First-principles data

[HISS] Sr2Cu3O5 [Cmmm, #65], Rb atom occupying a Sr lattice site, 1 in every 8 substituted: electronic density of states near the Fermi level (within about 0.4 eV) = 0.202 states/eV per atom